BaAl5 [P6/mmm]
functional: r²SCAN
interband ε2 (0.5 eV): 77
interband ε2 (0.75 eV): 72
interband ε2 (1 eV): 47
interband ε2 (1.25 eV): 27
interband ε2 (1.5 eV): 24
interband ε2 (2 eV): 27

Sr2CaZn [Imm2]
functional: r²SCAN
volume: 39.2 Å³ per atom

BaRu(BO$_{3}$)$_{2}$ [R$\bar{3}$, No. 148]
functional: r²SCAN
field gradient Vzz (O): 8.05 ×10²¹ V/m²
field gradient's asymmetry (O): 0.67
quadrupole coupling size (O): 4.98 MHz
highest NQR line (O): 1.39 MHz

CaAu2Ga [R-3m]
functional: r²SCAN
formation energy: -0.59 eV per atom

Ni$_{4}$Cu$_{2}$Si$_{7}$ [C2/m, No. 12]
functional: r²SCAN
wavelength (dip in reflectance): 620 nm
reflectance (dip in reflectance): 46 %

Sr$_{4}$Bi$_{2}$O$_{9}$ [P2$_{1}$/c, No. 14]
functional: r²SCAN
electron mass (along b): 0.62 m_e
electron mass (along a): 1.3 m_e
electron mass (normal to the ab plane): 1.9 m_e

Ba$_{5}$Co$_{4}$MnO$_{14}$ [P2$_{1}$, No. 4]
functional: r2SCAN+U
field gradient Vzz (Mn): -1.66 ×10²¹ V/m²
field gradient's asymmetry (Mn): 0.12
quadrupole coupling size (Mn): 13.2 MHz
highest NQR line (Mn): 3.96 MHz

Mg$_{4}$Ga$_{2}$Bi [I$\bar{4}$m2, No. 119]
functional: r²SCAN
interband ε2 (3 eV): 16
interband ε2 (5 eV): 3.5

Sr3Cu2O6 [I4/mmm]
functional: r²SCAN
bulk over shear modulus: 1.92
longitudinal sound speed: 6.02 km/s
transverse sound speed: 3.33 km/s
mean sound speed: 3.71 km/s
Debye temperature: 466 K
minimum lattice thermal conductivity: 1.3 W/(m K)

Gd3NbO7 [Pnma]
functional: r²SCAN
hole mass (along b): 1.3 m_e
hole mass (along c): 4.9 m_e
hole mass (along a): 6.3 m_e

MgRh$_{2}$Sn [Fm$\bar{3}$m, No. 225]
functional: r²SCAN
permittivity at 633 nm (ε1): 2.5
permittivity at 633 nm (ε2): 16

Fe$_{3}$Zn [Cmmm, No. 65]
functional: r²SCAN
absorption of a small sphere in water (400 to 700 nm): 15 μm²/μm³
absorption of a small sphere in water (700 to 1350 nm): 4.3 μm²/μm³